First-principles data

Crystal	Space group	Theory	Result
La3SiBr3	Pm-3m	r²SCAN+rVV10	calculated density 5.05 g/cc; E_hull (compound itself excluded from the hull) 63 meV/atom; cohesion energy 4.79 eV atom⁻¹; N(EF) 0.40 per eV per atom
Mg2ZnReN4	Pmn21	r2SCAN meta-GGA	calculated density 5.86 g/cc; cohesion energy 4.52 eV atom⁻¹
TiZn7	Fm-3m	r2SCAN meta-GGA	calculated density 7.17 g/cc; E_hull (compound itself excluded from the hull) 65 meV/atom; cohesion energy 1.93 eV atom⁻¹; N(EF) 0.55 per eV per atom
K4TeSe2	R-3m	r²SCAN+rVV10	calculated density 2.89 g/cc; E_hull (compound itself excluded from the hull) 12 meV/atom; cohesion energy 2.81 eV atom⁻¹
Tl3In2Cl7	P-1	optB86b-vdW	calculated density 5.15 g/cc; E_hull (compound itself excluded from the hull) 71 meV/atom
indium oxyiodide	Pca2_1, #29	vdW-DF3-opt2	calculated density 5.14 g/cc; E_hull (compound itself excluded from the hull) 123 meV/atom
HgInAlTe4	I-4, #82	r2SCAN meta-GGA	calculated density 5.90 g/cc; E_hull (compound itself excluded from the hull) 6 meV/atom; cohesion energy 2.66 eV atom⁻¹
RbAsTe2	R-3m, #166	r2SCAN meta-GGA	calculated density 5.07 g/cc; E_hull (compound itself excluded from the hull) 108 meV/atom; cohesion energy 2.49 eV atom⁻¹
thorium diantimonide	P4/nmm, #129	r²SCAN+rVV10	calculated density 8.94 g/cc; E_hull (compound itself excluded from the hull) -65 meV/atom; cohesion energy 4.91 eV atom⁻¹; N(EF) 0.34 per eV per atom
BaTl4Pb4	I4/mmm, #139	r²SCAN+rVV10	calculated density 10.41 g/cc; E_hull (compound itself excluded from the hull) 59 meV/atom; cohesion energy 2.84 eV atom⁻¹; N(EF) 0.49 per eV per atom
Li4BaN2	Pmmm, #47	r2SCAN meta-GGA	calculated density 3.07 g/cc; E_hull (compound itself excluded from the hull) 19 meV/atom; cohesion energy 3.03 eV atom⁻¹
Hf3ZnN	Cmcm, #63	r²SCAN+rVV10	calculated density 12.65 g/cc; E_hull (compound itself excluded from the hull) -48 meV/atom; cohesion energy 6.32 eV atom⁻¹; N(EF) 0.61 per eV per atom
BiTaSe2	P-6m2, #187	r²SCAN+rVV10	calculated density 9.51 g/cc; E_hull (compound itself excluded from the hull) 34 meV/atom; cohesion energy 4.74 eV atom⁻¹; N(EF) 0.28 per eV per atom
LiLu2Pd3	P4/mmm, #123	DFT (PBEsol)	calculated density 10.71 g/cc; N(EF) 0.39 per eV per atom
CuPN2	I-42d, #122	r2SCAN meta-GGA	calculated density 5.32 g/cc; E_hull (compound itself excluded from the hull) 16 meV/atom; cohesion energy 4.48 eV atom⁻¹
Nb3Co3Sb4	I-43d, #220	r²SCAN+rVV10	calculated density 9.13 g/cc; E_hull (compound itself excluded from the hull) 234 meV/atom; cohesion energy 4.78 eV atom⁻¹